lead silver sulfide (PbAg2S2) (space group P-3m1, no. 164) by DFT-r2SCAN → volumetric mass density 7.268 g/cm^3, ⟨dNN⟩ 2.721 Å, lattice parameter a 4.259 Å, lattice parameter c 7.083 Å, mean Pb-site bond distance (CN = 6) 2.990 Å
RuAl (ruthenium aluminide) (space group Amm2, no. 38) by DFT-r2SCAN → volumetric mass density 6.951 g/cm^3, ⟨dNN⟩ 2.451 Å, lattice parameter a 3.050 Å, unit cell dimension b 9.235 Å, lattice parameter c 6.517 Å, average distance from the Ru site to the atoms in its nearest-neighbour shell 2.743 Å [experiment: RuAl (B2, Pm-3m): density 7.95 g/cm³]